gallium orthoniobate (GaNbO4) [P2_1/c, #14] by SevenNet-l3i5 (machine-learned potential) (remark: without LO-TO splitting) -> top zone-centre optical mode 711 cm-1
Sr5Bi3 [P6_3/mcm, #193], uniaxial [11-20] strain of +1.5%, laterally clamped by PET-OMat-S (machine-learned potential) -> E(ε) − E(0) 1.757 meV per atom, uniaxial normal stress (compression negative) 0.936 GPa